Within DFT-r2SCAN, a (0 1 0) slab of PtAg3 [C2/m] (d_slab = 7.1 Å) is found to have an E_surf of 1.25 J/m2.